Calculated properties

According to DFT (LDA), Y2CBr2 in R-3m (+3.6% shear strain between [11-20] and [0001]) (remark: without LO-TO splitting) has a highest zone-center phonon of 515 cm⁻¹.